First-principles data

* BaCaTi<sub>2</sub>O<sub>6</sub> (R3m): DFT (PBE) m<sub>e</sub>* 1.32 m0
* Al<sub>2</sub>GaP<sub>2</sub>As (P3m1): DFT (PBE) m<sub>e</sub>* 0.35 m0
* Y<sub>2</sub>SnTiO<sub>6</sub> (R32): PBEsol+U m<sub>e</sub>* 4.29 m0
* Ba<sub>2</sub>BiTaO<sub>6</sub> (R-3), +1.6% (0001) biaxial strain: DFT (PBEsol) m<sub>e</sub>* 0.50 m0